Computed values

Within r2SCAN with the gap of HSE06, with independent particles, Ga4Sb3As in #121 is found to have a k_film(365 nm) of 1.68 and a Re(ñ) of the film at 365 nm of 3.88.
AgVP2Se6 in P1 was studied in r2SCAN with the gap of HSE06, with independent particles, where its k_film(365 nm) equals 0.85 and its Re(ñ) of the film at 365 nm equals 3.26.
Within r2SCAN+D4, with independent particles, WMo6 in R-3m is found to have a k_film(365 nm) of 3.34 and a Re(ñ) of the film at 365 nm of 3.30.
HfNi2Zn in #225 was studied in r2SCAN, with independent particles, where its k_film(365 nm) equals 2.19 and its Re(ñ) of the film at 365 nm equals 2.99.
Within r2SCAN, with independent particles, Ba3CaPd3Si20 in #223 is found to have a k_film(365 nm) of 2.71 and a Re(ñ) of the film at 365 nm of 3.35.
WAlSi in #151 was studied in r2SCAN, with independent particles, where its k_film(365 nm) equals 1.80 and its Re(ñ) of the film at 365 nm equals 3.89.
Within r2SCAN with the gap of HSE06, with independent particles, La8Ge10Si8O13 in #164 is found to have a k_film(365 nm) of 1.31 and a Re(ñ) of the film at 365 nm of 3.60.
Hf2Zr2Os2PdPtSb4 in R3m was studied in r2SCAN with the gap of HSE06, with independent particles, where its k_film(365 nm) equals 2.70 and its Re(ñ) of the film at 365 nm equals 4.04.